DFT results

compound  space group  case  method  remark  result
V4InC2Sb  P-6m2, #187  -  PBEsol+DMFT  -  largest paramagnetic-state d-shell local moment at long times 0.234 Bohr magnetons; largest instantaneous d-shell magnetic moment 1.820 Bohr magnetons
Ag3AuIn4Sn4  P-43m, #215  -  r2SCAN meta-GGA  -  enthalpy of formation -0.04 eV/atom
(10-10)-oriented Fe6SiGe2 surface  P-62m, #189  11.2 Å film  SevenNet-0 (machine-learned potential)  -  surface energy γ 1.45 J/m²
Fe7Ni  P4/mmm, #123  ruthenium-for-iron substitution (Ru(Fe)) (site 2 of 3), 1 in 28  r2SCAN meta-GGA  -  density of states within about 0.4 eV of the Fermi energy 0.883 states/eV per atom; spin polarisation in the vicinity of the Fermi level -54.44 %; total spin moment per cell 73.65 Bohr magnetons; max. atomic spin moment ms 2.655 Bohr magnetons
BaMn2PAs  I4mm  (100) surface, 7.6 Å film  DFT (PBEsol)  -  calculated E_gap 0.00 eV
Ca2LaBiO6  R-3, #148  -  DFT (PBEsol)  -  enthalpy of formation -2.44 eV/atom
Ca3Zn9In2Ga  Fmm2, #42  -  optB88-vdW  doubtful: it includes the strain energy of another functional's geometry  enthalpy of formation -0.29 eV/atom
Cs4Sn3PbBr12  I4/m, #87  -  MACE-MPA-0 (machine-learned potential)  -  enthalpy of formation -1.41 eV/atom